Simulation summary

BEEF-vdW predicts that CuNb in P4/mmm, #123 (remark: without LO-TO splitting) has a highest Γ-point phonon frequency of 228 cm⁻¹. SevenNet-0 (machine-learned potential) predicts that Sn₃FeRe₂ in Cmmm, #65 (remark: without LO-TO splitting) has a highest Γ-point phonon frequency of 208 cm⁻¹. MACE-MPA-0 (machine-learned potential) gives VTiSi in P4/nmm, #129 (under uniaxial strain of -1% in the [100] direction) (remark: without LO-TO splitting) a highest Γ-point phonon frequency of 375 cm⁻¹. DFT-r2SCAN gives SnGe₆C in P3m1, #156 (under uniaxial strain of +0.75% in the [0001] direction) (remark: without LO-TO splitting) a highest Γ-point phonon frequency of 588 cm⁻¹.